Simulation summary

| compound | space group | case | functional | remark | result |
|---|---|---|---|---|---|
| Cd3ZnS4 (cadmium zinc sulfide) | P-43m | Zn vacancy | r2SCAN with HSE06 band edges | further charges may be stable | PL band width W(300 K) for electron capture by the -1 state 0.42 eV |
| wurtzite-stannite Cu2MgSiSe4 | - | Al atom occupying a Mg lattice site, under the most favorable growth conditions for the defect | r2SCAN with HSE06 band edges | - | formation energy with the Fermi level at midgap 0.97 eV |
| B2 YbZn | Pm-3m | - | r²SCAN | - | heat of formation -0.37 eV atom⁻¹ |
| Zr2Ga3 intermetallic | Fdd2 | isolated Ta solute atom | r²SCAN | it replaces Zr; with a chemical potential of -1.01 eV for the replaced atom | ΔH_sol (elemental solute reference) 0.08 eV |
| CaAs (calcium arsenide) | P-62m | Sn atom occupying an As lattice site, 4h site at (1/3, 2/3, 0.22), under growth conditions most favorable to the defect | r2SCAN+rVV10 with HSE06 band edges | further charges may be stable | charge-state +2 formation energy (E_F at the VB maximum) 2.03 eV; charge-state +1 formation energy (E_F at the VB maximum) 1.56 eV; charge-state 0 formation energy (E_F at the VB maximum) 1.67 eV; charge-state -1 formation energy (E_F at the VB maximum) 2.12 eV |
| Ti2Rh6B (titanium rhodium boride) | Fm-3m | (110) face, 2 Rh termination above Ti2Rh2B | r²SCAN | - | γ_surf 2.61 J m-2 |
| ThPt2Ge2 (thorium platinum germanide) | P4/nmm | (100) face, ThPt2Ge2 termination above ThPt2Ge2 | r²SCAN | - | γ_surf 1.28 J m-2 |
| GaAlF6 | R-3 | Pm on Ga's site | r2SCAN with HSE06 band edges | - | unpaired electron count excluding 4f shells at charge +1 1; unpaired electron count excluding 4f shells at charge 0 0.00; unpaired electron count excluding 4f shells at charge -2 0.00 |
| V2Te2O9 | Fdd2 | (010) face, O termination above O and V, from the bulk band edges | HSE | - | CBM depth below vacuum 5.69 eV |
| MgZnO2 (magnesium zinc oxide) | P3m1 | Mg vacancy | r2SCAN with HSE06 band edges | - | number of unpaired electrons in the -1 charge state 1; number of unpaired electrons in the -2 charge state 0.00 |
| Ba2P2Se6 | P21/c | O on Se's site, site 4e at 0.15 0.2 0.96, in the growth that favours it most | r2SCAN+rVV10 with HSE06 band edges | further charges may be stable | charge-state +1 formation energy (E_F at the VB maximum) 0.42 eV; charge-state 0 formation energy (E_F at the VB maximum) 0.58 eV |
| Mg2GaSbN4 | Pmn21 | (110) face, GaN termination above MgN, from the bulk band edges | r²SCAN | - | CBM depth below vacuum 3.51 eV |
| 4H-SiC | P63mc | complex formed by a B atom occupying a Si lattice site and a vanadium atom occupying a Si lattice site | HSE | shallow levels aren't counted | upper limit of the stable charge-state range 0 e; most negative thermodynamically stable charge state -2 e |
| Ca2CuO3 (calcium copper oxide) | Immm | (001) face, O termination above Ca | r²SCAN | - | surface relaxation Δz of the outer O atoms (relative to the slab center, outward positive) 0.00 Å |
| La2MgZnTe5 (lanthanum magnesium zinc telluride) | Cmc21 | La vacancy, site at 0 0.11 0, multiplicity 4, Wyckoff letter a | r2SCAN+rVV10 with HSE06 band edges | further charges may be stable | number of unpaired electrons in the +1 charge state 0.00; number of unpaired electrons in the -1 charge state 0.00; number of unpaired electrons in the -2 charge state 1; number of unpaired electrons in the -3 charge state 0.00 |
| luzonite Cu3AsS4 | - | F atom occupying a S lattice site, under the most favorable growth conditions for the defect | r2SCAN with HSE06 band edges | further charges may be stable | charge-state -1 formation energy (E_F at the VB maximum) 1.35 eV |
| Hg3ZnS4 (mercury zinc sulfide) | P-43m | F atom occupying a S lattice site | HSE | - | trap level E_t − E_v (+/0) 1.04 eV; trap depth E_c − E_t (+/0) 0.00 eV |
| InCrO4 (indium chromium oxide) | Cmcm | (001) face, a half-occupied layer of In termination above O, from the bulk band edges | r2SCAN+U | - | CBM depth below vacuum 5.33 eV |
| CaY2S4 | Pnma | Cl on S's site, site 4c at 0.03 0.25 0.88, in the growth that favours it most | r2SCAN with HSE06 band edges | further charges may be stable | formation energy with the Fermi level at midgap -0.76 eV |
| C | - | N migration by the interstitial mechanism, diamond-cubic, charge 0, unpaired electrons: 1 | RPA+ on HSE06's orbitals | The program warned of lost_moment | E_mig for diffusion in three dimensions 1.83 eV |
| K2Mo2O7 (potassium molybdenum oxide) | P-1 | (100) face, O termination above O | r²SCAN | - | average surface stress (f_xx + f_yy)/2 (positive in tension) 0.3 N/m |
| ScPdSi (scandium palladium silicide) | Pnma | (100) face, Sc termination above Pd | r²SCAN | - | γ_surf 1.73 J m-2 |
| Ba2GeO4 | P21/c | O vacancy, 4e Wyckoff site, (x, y, z) = (0.15, 0.18, 0.14) | r2SCAN with HSE06 band edges | further charges may be stable | trap level E_t − E_v (2+/0) 2.69 eV; trap depth E_c − E_t (2+/0) 3.14 eV |
| TaPtAl intermetallic | F-43m | (100) face, TaAl termination above Pt, from the bulk band edges | r²SCAN | - | valence band maximum below the vacuum level 4.80 eV |
| Si2SeS3 | Cm | S vacancy, Wyckoff position 2a at (0.89, 0, 0.1), chemical potentials most favourable to the defect | r2SCAN+rVV10 with HSE06 band edges | - | formation energy with the Fermi level at midgap 1.55 eV |
| beta-SiB3 | - | H at an interstitial site | r2SCAN with HSE06 band edges | further charges may be stable | zero-phonon energy for hole capture at a centre of charge -1 1.66 eV; E_rel (h⁺ capture at q = -1) 0.06 eV; emission peak energy for radiative hole capture in charge state -1 1.60 eV; spectral width of the emission at T = 300 K (h⁺ capture, initial q = -1) 0.14 eV |
| BiSbTe3 | P2/m | - | r2SCAN+rVV10 | - | heat of formation -0.20 eV atom⁻¹ |
| AlAs (aluminum arsenide) | F-43m | Pd hopping between interstitial positions, zinc-blende, net charge 0 | r²SCAN | The lowest form's or the saddle's largest moves, in the smaller cell and then in HSE06, add up to over 0.8 Å, so HSE06's value is less sure | barrier to long-range migration in three dimensions 0.08 eV |
| C10H18N2O8Zn | P21/c | H vacancy, site 4e at 0.16 0.24 0.94, in equilibrium with the phases into which the crystal would decompose | r2SCAN+rVV10 with HSE06 band edges | - | charge-state +1 formation energy (E_F at the VB maximum) 1.20 eV; charge-state 0 formation energy (E_F at the VB maximum) 1.79 eV; charge-state -1 formation energy (E_F at the VB maximum) 4.93 eV |
| SrNiF6 | R-3m | Ni vacancy | r2SCAN with HSE06 band edges | further charges may be stable | zero-phonon energy for hole capture at a centre of charge -2 2.90 eV; E_rel (h⁺ capture at q = -2) 0.69 eV; average phonon energy ⟨ħω⟩ for hole trapping at a defect of charge -2 34 meV; lower limit of the Huang-Rhys parameter for hole capture at q = -2 20.3; classical activation energy for non-radiative capture of a hole by the defect with charge -2 1.76 eV; emission peak energy for radiative hole capture in charge state -2 2.21 eV |
| Ti2V3C4 (titanium vanadium carbide) | C2/m | (101) face, V termination above Ti2VC4 | r²SCAN | - | electron work function 4.07 eV |
| EuSn intermetallic | Cmcm | (001) face, EuSn termination above EuSn | r²SCAN | - | average surface stress (f_xx + f_yy)/2 (positive in tension) 1.3 N/m |